CuInSn (space group F-43m), substitutional Ga impurity at the In site (Ga(In)), x_Ga = 25% by optPBE-vdW (remark: doubtful) → density of states within about 0.4 eV of the Fermi level 0.354 states/eV per atom
In3S4 (space group I41/amd) by PBEsol → density of states within about 0.4 eV of the Fermi level 0.329 states/eV per atom
CaMnRhP2 (space group I-4m2) by r²SCAN → density of states within about 0.4 eV of the Fermi level 0.438 states/eV per atom
Ba2Pt5Si (space group I4mm), substitutional In impurity at the Si site (In(Si)), sublattice concentration 1/4 by MS1 → density of states within about 0.4 eV of the Fermi level 0.394 states/eV per atom